PBEsol ΔSCF on r2SCAN+rVV10 geometries predicts that a C atom (in a molecule with no bond to the surface; bonded to H, 2 C and Hf; one of 10 alike) of intact adsorbed HfCp2Me2 on a-SiO₂ functionalized with OH at 4.1 groups/nm² (adsorption density 0.69 nm⁻²) (remark: not checked against measurements; one small patch, and a learned potential made the glass; the surface is metastable, as it has a lower form) has a core-level C 1s binding-energy shift (relative to C bonded to H, 2 C and Hf in gaseous HfCp2Me2) of -0.41 eV. hybrid DFT (HSE06) gives Si-site Al (AlSi) in tetragonal HfSiO₄ in I4₁/amd (charge +1, spin 1, about C2 symmetry, nucleus: O with 1 Si at 1.63 Å and 2 Hf at 2.11 to 2.32 Å, 2.79 Å from the atom with the most spin, mean of 2 alike) (remark: a lower, rearranged state exists) a p-orbital spin population in the atom's PAW sphere of 0.030 electrons.